Calculated properties

With r2SCAN+U+rVV10 and HSE06, we obtain for cubic C3H3LiMnO6 (P213) a static dielectric constant κ of 4.7.

Calculations on monoclinic Bi1 F1 Mo1 O4 (C2/m) with DFT (r2SCAN) yield a static dielectric constant κ of 18.6.

With r2SCAN+U and HSE06, we obtain for orthorhombic Ga1 In1 Ni1 O4 (Imma) a static dielectric constant κ of 9.5.

Calculations on monoclinic Al1 F1 O4 S1 (C2/c) with DFT (r2SCAN) yield a static dielectric constant κ of 5.5.

With DFT (r2SCAN), we obtain for tetragonal Al2 As1 Cu1 Se2 (I-4m2) a static dielectric constant κ of 9.4.

Calculations on monoclinic Ag2 F3 (C2/c) with r2SCAN and HSE06 yield a static dielectric constant κ of 10.6.

Calculations on orthorhombic C5H9N2O8Tb (C2221) with r2SCAN and r2SCAN+rVV10 yield a static dielectric constant κ of 5.9.

Calculations on orthorhombic Cu2 Fe1 O7 Sr2 Y1 (Ima2) with r2SCAN+U and HSE06 yield a static dielectric constant κ of 14.6.